Computed values

As measured, LiGaSe2 (Pna21) has a density of 4.24 g/cm³ (single crystal, calculated from X-ray cell). beta-NaFeO2-type LiGaSe2 was studied in r²SCAN, where its density ρ equals 4.15 g cm⁻³, its E_hull (compound itself excluded from the hull) equals -81 meV per atom and its cohesive energy (E_coh) equals 3.42 eV per atom.

Within r²SCAN, the (001) surface plane of orthorhombic Ge1 Ir1 Mg1 Rh2 Sn1 (No. 62) is found to have a work function φ of 4.25 eV.

cubic Cs1 N2 V1 (No. 227) was studied in HSE, where its computed lowest direct bandgap equals 1.28 eV and its computed band-gap energy (incl. SOC) equals 1.26 eV.

Within r2SCAN+rVV10, TaMoTe2S2 (P-3m1) is found to have a formation energy from the elements of -0.73 eV per atom.

tetragonal Cu1 K3 O2 (No. 92) was studied in r²SCAN, where its formation energy from the elements equals -1.19 eV per atom.

trigonal Cs1 Lu1 Te4 Zn2 (No. 164) was studied in r2SCAN+rVV10, where its formation energy from the elements equals -1.01 eV per atom.

The (11-1) surface plane of triclinic Ag7 Hg3 Li1 Se8 Sn4 Tc1 Te8 (No. 1) was studied in r2SCAN+rVV10 (remark: perhaps lowered by a distortion), where its surface formation energy equals 0.40 J/m^2.

Within r²SCAN, BaTa4O6 (P4/mmm) is found to have a net magnetization of 0.00 Bohr magnetons per atom.

Within HSE, Cu12Zn6Ge5TeSe24 (C2) is found to have a formation energy from the elements of -0.44 eV per atom.

rhombohedral S6 Tm3 Y1 (No. 146) was studied in r²SCAN (remark: 4f moments left out), where its net magnetization equals 0.00 Bohr magnetons per atom.

Hg12Zn6MoO17 (Cm) was studied in r²SCAN, where its density ρ equals 8.65 g cm⁻³, its E_hull (compound itself excluded from the hull) equals 221 meV per atom and its cohesive energy (E_coh) equals 2.65 eV per atom.

Within r2SCAN+rVV10, the (001) surface plane of tetragonal Mo1 Ta2 Te2 (No. 139) is found to have a work function φ of 3.81 eV.

trigonal C3 Re4 Tc1 (No. 156) was studied in r²SCAN, where its formation energy from the elements equals -0.04 eV per atom.

NbFeSn (P-62m) was studied in r²SCAN, where its bulk modulus K equals 142 GPa.

monoclinic Cu1 Se4 Tl2 V1 (No. 5) was studied in DD-r2SCANH with spin-orbit coupling, where its computed band-gap energy equals 1.25 eV.

cubic Hg2 O7 Ta2 (No. 227) was studied in r2SCANh, where its computed lowest direct bandgap equals 2.46 eV, its density ρ equals 10.18 g cm⁻³ and its E_hull (compound itself excluded from the hull) equals -24 meV per atom.